Simulation summary

Co3Pt3Ni in R3m, (11-20) surface, 4.0 Å film
functional: DFT-r2SCAN
density of states within about 0.2 eV of the Fermi level: 0.798 states/eV per atom
spin polarisation near the Fermi level: -60.96 %
largest spin moment on one atom: 2.220 μB

Au2Ag8In(001) surface in #12, 6.2 Å slab
functional: DFT-PBEsol
surface energy: 1.26 J/m²

USbS in #129, titanium on the uranium site (Ti_U), 1 of 8 replaced
functional: DFT-PBEsol
substitution energy: 1.15 eV

LiCaBi(100) surface in #62, 3.8 Å slab
functional: DFT-HSE06
ionization potential: 3.26 eV

BaScAuSe3 in P21/m
functional: DFT-HSE06
shortest distance between two atoms: 2.592 Å

Ge2SbSe3 in #11
functional: MACE-MPA-0 (machine-learned potential)
remark: doubtful: it includes the strain energy of another functional's geometry
energy of formation: -0.13 eV per atom

Co2N(100) surface in #58, 6.3 Å slab
functional: DFT-PBEsol
computed band gap: 0.00 eV

Cs2Ca2AsSb in #99
functional: PET-OMat-S (machine-learned potential)
bulk modulus: 17 GPa

Mg3ZrPt2 in Pmc21
functional: PET-OMat-S (machine-learned potential)
shear modulus (Hill average): 20.92 GPa
Young's modulus (Hill average): 58.24 GPa
Poisson's ratio (Hill average): 0.392
longitudinal speed of sound in a polycrystal: 3.816 km/s
transverse speed of sound in a polycrystal: 1.609 km/s
elastic Debye temperature: 203.1 K

InGa3P3Sb(11-20) surface in #156, 10.1 Å slab
functional: HISS+SOC
computed band gap: 1.65 eV

TaNb3Ru6 in #38
functional: MACE-MPA-0 (machine-learned potential)
energy of formation: -0.14 eV per atom

TaMo2S6 in #8, two-dimensional structure, 1-layer-thick film
functional: DFT-PBEsol
work function: 5.86 eV

GaAlBAs3 in #6, silicon on the arsenic site (Si_As) (site 6 of 6), 1 of 24 replaced
functional: WC
remark: doubtful: it includes the strain energy of another functional's geometry
substitution energy: 0.77 eV

Cd2Zn4S5Se in Pm, Bi substituting for Cd (next to 4 S), 1 in 4
functional: DD-RSH-CAM
remark: doubtful
computed widest gap near the Fermi level: 0.906 eV

Ru2BiPb3 in #12
functional: DFT-r2SCAN
density: 11.19 g/cm³
mean distance to the nearest neighbour: 2.689 Å
lattice constant a: 13.32 Å
lattice constant b: 6.764 Å
lattice constant c: 9.503 Å
β of the conventional cell: 134.3 °

TiMoCo6 in P4/mmm, Fe substituting for Co (next to 8 Co, 2 Mo and 2 Ti), 1 in 24
functional: DFT-r2SCAN
spin polarisation near the Fermi level: -61.78 %
largest spin moment on one atom: 2.302 μB

Ti3W in #63, neutral tungsten-on-titanium antisite (W_Ti) (14-fold site), 32-atom simulation cell, W-rich chemical potentials
functional: DFT-PBEsol
defect formation energy: 0.19 eV

VIn15 in #42, pair in the middle configuration
functional: N12
remark: doubtful: it includes the strain energy of another functional's geometry
interaction energy of the pair (negative for attraction): -0.377 eV

Nb8Co in #139
functional: DFT-r2SCAN
bulk modulus: 184 GPa

W3Se5Te in #8
functional: GFN1-xTB (tight binding)
remark: doubtful: it relaxed to a cell whose proportions differ from the given one's by over 8%
volume: 18.9 Å³ per atom

V2Mo2Ge3Si5 in Amm2, Fe substituting for V (next to 3 Ge and 7 Si), 1 in 6
functional: DFT-HSE06
density of states within about 0.4 eV of the Fermi level: 0.243 states/eV per atom

Na2Li2ZrO4 in #12
functional: MACE-MPA-0+D3(BJ) (machine-learned potential)
shear modulus (Hill average): 39.32 GPa
Young's modulus (Hill average): 99.32 GPa
Poisson's ratio (Hill average): 0.263
longitudinal speed of sound in a polycrystal: 6.095 km/s
transverse speed of sound in a polycrystal: 3.456 km/s
elastic Debye temperature: 499.0 K

Li2TeF6(10-11) surface in #162, 9.6 Å slab
functional: DFT (LDA)
computed smallest direct gap: 4.092 eV

HfTa3Mn8 in #156, cobalt on the manganese site (Co_Mn) (site 4 of 4), 12.5% Co doping
functional: AM05
remark: doubtful: the result may owe much to the strain of another method's geometry
spin polarisation near the Fermi level: 4.94 %
net spin moment of the cell: 6.81 μB
largest spin moment on one atom: 1.398 μB